Within r²SCAN, interstitial Ag diffusion in HfSiO$_4$ (I4$_1$/amd, tetragonal) (path: the lowest for long-range travel along one line, charge 0) (remark: a rival form or path lies close; the supercell may bias an open shell's anisotropy; not checked against measurements) is found to have a lowest eigenvalue of the saddle-point elastic dipole tensor relative to the orientation-averaged ground state (positive for lattice expansion) of -4.3 eV, a middle principal value of the elastic dipole difference between the transition state and the orientational average of the ground state, positive for expansion of 0.1 eV and a max. principal value of the migration dipole tensor, transition state minus orientational average of the ground state (> 0 for expansion) of 0.4 eV. Within r2SCAN+rVV10, the (0001) surface of SnS2 (P-3m1) (1T polytype, 17.9 Å slab, relaxed in the 1×1 cell, cut between atomic planes 3.03 Å apart, with S outermost on both sides) (remark: may be a surface state) is found to have an ionization potential (IP) of the highest occupied state of 7.10 eV. Within spin-polarized r2SCAN+rVV10 on geometries relaxed without spin, a shorted capacitor of monoclinic (P21/c) HfO2 (001) between RuAl(110) electrodes (8 cation planes thick, clamped to the polar phase's lattice, twofold axis a along the polar phase's long axis, CsCl-type RuAl strained to fit the film, abrupt single-domain model) (remark: the same calculation in HSE06 missed its lab check) is found to have a Φ$_{Bn}$ averaged over both interfaces of 1.55 eV and a p-type SBH (average of both contacts) of 3.08 eV. An O atom (neighbours Ga at 1.84 Å (which has 4 O), Ga at 1.86 Å (4 O), Ga at 1.89 Å (5 O)) in amorphous Ga-Zn oxide (Ga:Zn = 2:1) (defect-free, quenched sample 3, 1 eV broadening, energy scale calibrated to ZnO's measured peak) was studied in r2SCAN with a full core hole (remark: not checked against measurements; a learned potential made the glass), where its height of the only peak in the O K-edge absorption cross-section equals 1.25 Mb. Within r²SCAN, a Zn atom (bonded to 5 O; 2.32 Å from the defect) at interstitial H (charge +1; as a hydroxyl; nearest metals Zn at 2.3 Å, Zn at 2.4 Å, Ga at 2.4 Å, Ga at 2.5 Å and In at 3.0 Å) in amorphous mixed oxide of indium, gallium and zinc in the atomic proportions 2:3:1 (remark: such values missed their lab check; a learned potential made the glass) is found to have a ⁶⁷Zn quadrupole coupling constant (C_Q) of 16.0 MHz and a η$_Q$ of 0.32. Within RPBE//rev-vdW-DF2, the reaction TiF4* → TiF3* + F* on Al-terminated γ-TiAl(110) precovered with 3.7 CH3CH(CH2)CH3 per nm² (A = 1.37 nm²) (remark: the surface itself rearranges; may include a further rebuilding of the surface) is found to have an activation energy (E$_a$) relative to the adsorbed reactant state of 1.04 eV and a transition-state destabilization relative to the clean surface, both energies referenced to the gas (positive = less stable) of 1.41 eV. ZrO$_2$:(Y,H) in the polar Pca2₁ phase, 6.25% cation-site Y and 3.12% anion-site H (fully relaxed Zr$_{30}$Y$_2$O$_{62}$H$_2$ supercell, one special quasi-random structure) was studied in r2SCAN+rVV10, where its average clamped static dielectric constant equals 24.7, its static relative permittivity ε$_r$ along the long axis a at constant strain equals 20.8, its static dielectric tensor component ε$_{22}$ at constant strain equals 25.9 and its ε$_{33}$^S (static, polar axis c) equals 27.3. the reaction Ti(N(CH3)2)4* → Ti(CH3NCH2)(N(CH3)2)3* + H* on Si-terminated C54-TiSi2(111) precovered with 5.5 I per nm² (A = 1.82 nm²) was studied in RPBE//rev-vdW-DF2 (remark: the barrier may be too high, as the path starts above the reactants' lowest state; any barrier to entering the layer is left out), where its E$_{TS}$ − E(gas-phase reactant) equals 1.89 eV. He migration by the interstitial mechanism in ZrSiO4 (I41/amd) (path: the lowest for long-range travel along one line, charge 0) was studied in PBEsol (remark: not checked against measurements), where its migration energy equals 0.05 eV, its ΔV$_m$ (> 0 if the migration barrier rises under compression) equals 0.2 Å^3, its slope of migration energy vs. tensile biaxial strain in the (001) plane equals -10 meV/% and its dE_m/dε (uniaxial stress ∥ [100], tensile ε > 0) equals -5 meV/%. Within HSE06, an Os substitutional on In (OsIn) in bixbyite In$_2$O$_3$ (charge +3, spin 1, on the In site with 6 O at a mean 2.19 Å, about C2 symmetry, nucleus: O with 1 Os at 1.87 Å and 3 In at 2.34 to 2.43 Å, 1.87 Å from the atom with the most spin, mean of 2 alike) is found to have a PAW-sphere p spin population of the atom of 0.099 electrons. An O–Zn defect pair (O$_{\mathrm{i}}$–Zn$_{\mathrm{Si}}$) in c-Si (total spin moment of 1 μB in the -1 charge state and 0 μB in the -2 charge state) was studied in DD-r2SCAN + one-dimensional multiphonon theory with HSE06 coupling (remark: the pair isn't bound at some charges; one vibration describes it poorly; from an extrapolated curve; other routes probably dominate; such values missed their lab check badly, and real capture can be far faster), where its hole capture cross section by direct multiphonon emission at 300 K for the defect in charge state -2 equals 2.7e-24 cm². Within HSE06, a Si dangling bond (backed by two Si and one Ge, a centre of the Pb family) near the interface of SiO$_2$ on Si$_{0.75}$Ge$_{0.25}$(001) pseudomorphic to Si (0.9 Å into the Si0.75Ge0.25 from interface 1, total charge 0, reaction: Si-H + H2S → Si-SH + H2) (remark: one path at one site in one model; the reactants have a lower arrangement; the products have a lower arrangement; not checked against measurements) is found to have a reaction energy of 0.07 eV. Within r2SCAN ΔSCF on HSE06 geometries, a Zr atom (bonded to 6 O at 1.96 to 2.24 Å; 2.5 Å from the defect's centre; 0.7 Å into the amorphous ZrO2 from the interface) at an O vacancy (charge +2; 0.9 Å into the amorphous Al2O3 from the interface) in a stack of all-amorphous ZrO$_2$-on-Al$_2$O$_3$ stack (remark: atoms' shifts narrowly missed their lab check; one small model of the interface; includes a wider rearrangement of the stack; atoms move off their sites) is found to have a ΔBE(Zr 3d) vs. the interior mean of defect-free amorphous ZrO$_2$ of 0.27 eV. Within r2SCAN on r2SCAN+rVV10 geometries, reacted EtSH (split into C2H5S (on Zn) and H (on O)) on pristine wurtzite ZnO(10$\bar{1}$0) (areal coverage of 0.75 per square nanometer) (remark: other products may be lower) is found to have a change in vacuum level on adsorption (after minus before) of -0.18 eV. Within optB86b-vdW on r2SCAN geometries, vacancy-assisted Ga migration in MoSi$_2$ (I4/mmm, tetragonal) (Si-substitutional, in a pair with V_Si, rich limits at Δμ$_i$ = 0 or zero vacancy formation energy, whichever is reached first, without other compounds) (remark: the same calculation in r2SCAN missed its lab check; may not be converged with the cell's size; diffusion in real samples may be far faster) is found to have an E$_a$ for diffusion, equilibrium c$_v$, Mo-rich of 2.26 eV and an E$_a$ for diffusion, equilibrium c$_v$, Si-rich of 2.95 eV. An O atom (bonded to 2 Si at 1.61 to 1.62 Å with an angle of 138°; 3.1 Å from the defect's centre; 2.3 Å into the amorphous SiO2 from the interface) at an O vacancy with added F (charge +1; 0.5 Å into the amorphous SiO2 from the interface) in a stack of simulation model 2 of a non-crystalline SiO$_2$ layer over non-crystalline InGaZnO$_4$ was studied in r2SCAN ΔSCF on HSE06 geometries (remark: atoms' shifts narrowly missed their lab check; one small model of the interface; includes a wider rearrangement of the stack; includes this model's interface dipole), where its ΔBE(O 1s) vs. the interior mean of defect-free amorphous InGaZnO$_4$ equals 2.38 eV.